Simulation summary

Within transition-state theory on rev-vdW-DF2//r2SCAN+rVV10, tricarbonyl(trimethylenemethane)ruthenium adsorbed on a full inhibitor layer of (dimethylamino)trimethylsilane (bound by SiMe3(NMe2) + H* → SiC3H9* + C2H7N; 3.1 per nm²) on HfO2(-111) (monoclinic, hydroxylated, terminal OH 2.3/nm², bridging OH 2.3/nm²) (supercell area 1.31 nm², p_gas = 10 Pa) (remark: not checked against measurements; with estimated vibrations) is found to have a log10 of the equilibrium fractional coverage by the intact molecule, ignoring reactions (250 °C) of -11.0.
Within transition-state theory on r2SCAN+rVV10, the reaction Co(C5H5)* + H2 → CoH(C5H5)* + H* (with that H on an atom that held the fragment) on TiN(111), with a full layer of O in the places of the next N, and H on one O in three, carrying the product of O-H* + CoCp2 → O-Co(C5H5)* + CpH (0.93 nm² cell, gas at 10 Pa) (remark: not checked against measurements; the precursor's own reaction is doubtful; the product can fall back, so it assumes a further step that takes 1 s; the reference surface isn't in its lowest form; with estimated vibrations) is found to have a log10 of the net rate per site in s⁻¹, ignoring competing reactions (150 °C) of -15.1, a log10 of the net rate per site in s⁻¹, ignoring competing reactions (250 °C) of -14.5, a log10 of the net rate per site in s⁻¹, ignoring competing reactions (350 °C) of -14.1 and a log10 of the net rate per site in s⁻¹, ignoring competing reactions (450 °C) of -13.9.
Within transition-state theory on rev-vdW-DF2//r2SCAN+rVV10, the reaction [C8H18O3P]* + Ru(tmm)(CO)3 → [C8H18O3P]Ru(tmm)(CO)2* + CO (Ru(tmm)(CO)3 = tricarbonyl(trimethylenemethane)ruthenium) at a full inhibitor layer of octylphosphonic acid (bound by OctPO3H2 + OH* → PC8H18O3* + H2O; 4.1 per nm²) on amorphous SiO2 with 4.1 OH/nm² (supercell area 1.45 nm², p_gas = 10 Pa) (remark: not checked against measurements; from a constrained structure, not a true saddle; one patch of a glass that a learned potential made; the final products' energy is unknown; the slab has a lower form; with estimated vibrations) is found to have a log10 of the net rate per site in s⁻¹, ignoring competing reactions (150 °C) of -49.7, a log10 of the net rate per site in s⁻¹, ignoring competing reactions (250 °C) of -40.6 and a log10 of the net rate per site in s⁻¹, ignoring competing reactions (350 °C) of -34.3.